DFT results

At the rev-vdW-DF2 level, CHCHCO on Rh(111) shows a shortest C–Rh bond length between adsorbate and surface of 1.99 Å, a shortest O–Rh bond length between adsorbate and surface of 2.13 Å, a d_max(C-H) within the adsorbate of 1.11 Å, a longest carbon-carbon bond length in the adsorbate of 1.45 Å and an intra-adsorbate C–O bond length of 1.28 Å.